Calculated properties

crystal, space group, case, functional, remark, calculated bandgap [eV], observed
C2H6Cl5TaTe, Cmc21, at 2 GPa, RS-DDH, -, 3.37, -
tetragonal Mo5 Ta1 W4, P4/mmm, -, LAK, -, 0.00, -
Ba2Al7Sn, P-4m2, on the lattice of Ba2Ga7Sn, optPBE-vdW, -, 0.00, -
triclinic C12H10AgN12, P-1, -, r2SCAN meta-GGA, "doubtful: the cells may be in different spin or electronic states, so their differences needn't come from the stated change", 0.00, -
tetragonal Fe1 Ni5, P4/mmm, +3% biaxial strain in the (001) plane, HSEsol, -, 0.00, -
wurtzite zinc(II) selenide, -, "-2.25% uniaxial strain along [1-100], other dimensions held", GW (G₀W₀@HSE06), -, 2.90, "unstrained ZnSe (wurtzite, P63mc): band gap = 2.83 eV (300 K)"
triclinic C6H14As4O4Te2, P-1, -, DFT-LDA, -, 0.55, -
Ag2ScGaS4, I-42m, -, LAK, -, 1.88, -